Formula	Symmetry	Case	Method	Result
tetragonal Cu2BaS2	I41/amd, tetragonal	light: 405, lifetime: 1, gap: HSE06, bands: semilocal	a photovoltaic cell's simulation (drift-diffusion, with HSE06's gap and AMSET on r2SCAN's bands)	optical-to-electrical conversion efficiency under 405 nm laser irradiation 58.7 %; V_oc under 405 nm laser irradiation 2.20 V; I_sc per watt of incident laser power at 405 nm 321 mA/W; J–V curve fill factor at a laser wavelength of 405 nm 83 %
rhombohedral CdBiTe	R-3m, rhombohedral	-	optB86b-vdW	atomic volume 34.4 Å³/atom
monoclinic Sn2SiO4	C2, monoclinic	-	r2SCAN+rVV10	atomic volume 15.9 Å³/atom
hexagonal Pd2Lu	P6422, hexagonal	-	r2SCAN	formation energy per atom -0.89 eV/atom
triclinic ScMg3N3	P1, triclinic	-	r2SCAN	formation energy per atom -1.20 eV/atom
trigonal C3Sb5As	P-3, trigonal	-	r2SCAN+rVV10	atomic volume 22.6 Å³/atom
trigonal Tc2Fe2Mg2O9	P-3c1, trigonal	-	HSE06	formation energy per atom -1.97 eV/atom
rhombohedral ZrSbN3	R3c, rhombohedral	-	r2SCAN	formation energy per atom -0.49 eV/atom
InTaF3	P1	-	r2SCAN	formation energy per atom -2.47 eV/atom
orthorhombic Ni4SrSi	Pnma, orthorhombic	-	r2SCAN	atomic volume 15.0 Å³/atom
trigonal Tl2Sb4S	P-3m1, trigonal	-	r2SCAN+rVV10	magnetic moment 0.00 μB/atom
trigonal Ti6Mn2N9	P-31m, trigonal	-	r2SCAN	formation energy per atom -1.47 eV/atom